Q: What does mBJ give for Hf3Si3N8 (R3)?
A: The effective mass of electrons is 0.96 mₑ.

Task: estimate the GGA-PBEsol result for ordered SnS0.5Se0.5 (P4/mmm) (lattice parameters set to Pb2SSe values).
Answer: c44 17.25 GPa